Within r2SCAN+rVV10, Mg₄RbP₃ in P4/mmm, #123 is found to have a lattice thermal conductivity along a at 300 K by the Boltzmann equation in r2SCAN of 4.12 W/(m K), a lattice thermal conductivity along b at 300 K by the Boltzmann equation in r2SCAN of 4.12 W/(m K), a lattice thermal conductivity along c at 300 K by the Boltzmann equation in r2SCAN of 0.91 W/(m K), a free path beyond which half of the heat is carried at 300 K by the Boltzmann equation in r2SCAN of 8.3 nm, a mean lattice thermal conductivity with one isotope of each element at 300 K by the Boltzmann equation in r2SCAN of 3.13 W/(m K) and a share of the heat-carrying phonons' scattering that is by four-phonon collisions at 300 K by the Boltzmann equation in r2SCAN of 19.3 %.